Calculated properties

Hf3ZrO8 (P1, No. 1), Nb replacing Zr (Nb_Zr), under the most favorable growth conditions for the defect by r²SCAN with HSE06 band edges => formation energy with Fermi level in mid gap -0.51 eV
BaGeTeO6 (P312, No. 149), Sm replacing Ba (Sm_Ba), under the most favorable growth conditions for the defect by r²SCAN with HSE06 band edges => formation energy with Fermi level in mid gap 0.70 eV